| Crystal | Case | Functional | Remark | Harmonic wavenumber [cm-1] |
|---|---|---|---|---|
| hydroxylated (101) face of α-cristobalite SiO2 with 4.9 OH nm⁻² present as single silanols | band of the O-H stretch of weakly hydrogen-bonded OH bonded to Si (one mode per cell) at the reacting site after the step O-Mo(NMe2)3* → O-MoH(NMe2)2* + MeN=CH2 (earlier: Mo(NMe2)4 binds at O-H and loses NMe2 as HNMe2), simulation cell of 1.6 nm² | GGA-PBEsol | such values missed their lab check in r2SCAN+rVV10; the product may have lower forms | 3012 |